r2SCAN gives Ga4AsBi3 (No. 121) an a-axis lattice constant of 6.180 Å, a length of lattice vector c of 12.33 Å, a calculated density of 6.915 g/cc, a mean distance to the closest neighbouring atom of 2.587 Å and a mean bond length at the Ga site for 4-fold coordination of 2.678 Å.
r2SCAN+rVV10 predicts that Sc3BiSeTe5 (No. 8) has an a-axis lattice constant of 20.53 Å, a lattice constant b of 4.113 Å, a length of lattice vector c of 7.212 Å, a calculated density of 5.821 g/cc, a mean distance to the closest neighbouring atom of 2.872 Å and a conventional-cell β of 96.24 °.
r2SCAN gives Sr2ZnCd3Ge2Si2 (C2) an a-axis lattice constant of 6.413 Å, a lattice constant b of 10.84 Å, a length of lattice vector c of 6.417 Å, a calculated density of 5.802 g/cc, a mean distance to the closest neighbouring atom of 2.719 Å and a conventional-cell β of 90.22 °.
r2SCAN predicts that GaAlAsSb (R3m) (-3% biaxial strain in the (0001) plane) has an a-axis lattice constant of 4.071 Å, a length of lattice vector c of 20.86 Å, a calculated density of 4.883 g/cc, a mean distance to the closest neighbouring atom of 2.492 Å, a minimum first-shell coordination distance d_min of Al of 2.454 Å and a maximum first-shell bond length around aluminum of 2.575 Å.
r2SCAN predicts that In6N3PAs2 (No. 157) (under 4 GPa pressure) has an a-axis lattice constant of 6.603 Å, a length of lattice vector c of 6.420 Å, a calculated density of 6.247 g/cc, a mean distance to the closest neighbouring atom of 2.262 Å, a minimum first-shell coordination distance d_min of N of 2.148 Å and a maximum first-shell bond length around nitrogen of 2.270 Å.
r2SCAN gives Mg2SeTe (No. 156) (under 3 GPa pressure) an a-axis lattice constant of 4.302 Å, a length of lattice vector c of 6.986 Å, a calculated density of 3.784 g/cc, a mean distance to the closest neighbouring atom of 2.579 Å, a minimum first-shell coordination distance d_min of Se of 2.525 Å and a maximum first-shell bond length around selenium of 2.573 Å.
HSE06 predicts that VPtAl (No. 216) has an a-axis lattice constant of 5.833 Å, a calculated density of 9.137 g/cc, a mean distance to the closest neighbouring atom of 2.526 Å and a mean bond length at the V site for 4-fold coordination of 2.526 Å.
r2SCAN+D3(BJ) gives AsOF (No. 2) (under 4 GPa pressure) an a-axis lattice constant of 3.926 Å, a lattice constant b of 4.497 Å, a length of lattice vector c of 4.780 Å, a calculated density of 4.678 g/cc, a mean distance to the closest neighbouring atom of 1.779 Å and a minimum first-shell coordination distance d_min of F of 1.775 Å.
r2SCAN predicts that HgZnSeTe (No. 160) has an a-axis lattice constant of 4.348 Å, a length of lattice vector c of 42.51 Å, a calculated density of 6.765 g/cc and a mean distance to the closest neighbouring atom of 2.604 Å.
r2SCAN predicts that GaAlB2Sb4 (Pmm2) (+1% biaxial strain in the (001) plane) has an a-axis lattice constant of 4.041 Å, a lattice constant b of 8.082 Å, a length of lattice vector c of 5.799 Å, a calculated density of 5.308 g/cc, a mean distance to the closest neighbouring atom of 2.434 Å and a minimum first-shell coordination distance d_min of Sb of 2.373 Å.
r2SCAN gives BaScAgS2Se (No. 63) an a-axis lattice constant of 4.048 Å, a lattice constant b of 13.87 Å, a length of lattice vector c of 10.27 Å, a calculated density of 4.991 g/cc, a mean distance to the closest neighbouring atom of 2.642 Å and a minimum first-shell coordination distance d_min of Se of 2.588 Å.
r2SCAN gives GaAl2BP4 (No. 160) an a-axis lattice constant of 3.711 Å, a length of lattice vector c of 36.83 Å, a calculated density of 2.931 g/cc and a mean distance to the closest neighbouring atom of 2.219 Å.